crystal  system  method  remark  minimum Ru–Ru bond length [Å]  longest Ru-Ru bond distance [Å]  Ru–C(ads) bond length [Å]  Ru–Cr(ads) bond length [Å]
bare Ru(0001) slab  surface Ru atom (bonded to 9 Ru, and to C and Cr of the adsorbate; level with the adsorbate-free surface's top heavy atom) beside reacted Cr(CO)6 (split into C4CrO4 (on Ru) and 2 × CO (on Ru)), coverage 0.99 per nm²  r2SCAN+rVV10  other products may be lower  2.59  2.72  2.23  2.38